Computed values

DFT (r2SCAN) predicts that Cu4Pt in R-3m has an average DOS within approximately ±0.2 eV of the Fermi level of 0.321 states/eV per atom.
WC gives Ni2Nb2GeSi3 in Pm an average DOS within approximately ±0.2 eV of the Fermi level of 0.458 states/eV per atom.
WC gives Ru2CaSrO6 in Imm2 (under uniaxial strain of +2% in the [100] direction) an average DOS within approximately ±0.2 eV of the Fermi level of 0.526 states/eV per atom, a spin polarization near the Fermi level of -26.85 % and a maximum atom-resolved spin moment of 1.212 Bohr magnetons.
DFT (r2SCAN) gives InZnGe in F-43m an average DOS within approximately ±0.2 eV of the Fermi level of 0.480 states/eV per atom and a mean carrier speed at the Fermi energy of 9.534 10⁵ m/s.
SCAN predicts that Al3Ag in I4/mmm has an average DOS within approximately ±0.2 eV of the Fermi level of 0.325 states/eV per atom and a mean carrier speed at the Fermi energy of 13.59 10⁵ m/s.
RPBE gives CoNi3Sn4 in R3 an average DOS within approximately ±0.2 eV of the Fermi level of 0.677 states/eV per atom.
DFT (PBEsol) predicts that Pt3LaB in P6/mmm (-0.8% (0001) biaxial strain) has an average DOS within approximately ±0.2 eV of the Fermi level of 0.419 states/eV per atom, an elastic strain energy of 1.118 meV/atom and a half-trace of the in-plane stress tensor (compression negative) of -1.584 GPa.
DFT (PBEsol) predicts that Ni3Pd2CoFe2 in C2/m (+1.6% (010) biaxial strain) has an average DOS within approximately ±0.2 eV of the Fermi level of 0.747 states/eV per atom, a spin polarization near the Fermi level of -62.66 %, a maximum atom-resolved spin moment of 2.974 Bohr magnetons and an elastic strain energy of 7.589 meV/atom.